{"compound": "amorphous SiO2 with 4.1 OH per nm²", "system": "reaction O-H* + MoO2Cl2 → O-MoO2Cl* + HCl at a full inhibitor layer of pyridine (bound by pyridine → pyridine*; 2.1 per nm²), 1.45 nm² cell", "method": "rev-vdW-DF2//r²SCAN+rVV10", "remark": "not checked against measurements; one patch of a glass that a learned potential made; the slab has a lower form", "transition-state energy (relative to the separated reactants) [eV]": -0.07, "activation barrier (from the adsorbed state) [eV]": 0.90, "reaction energy (from the separated reactants to the adsorbed products) [eV]": -0.10, "reaction energy (from the separated reactants to the separated products) [eV]": 0.01}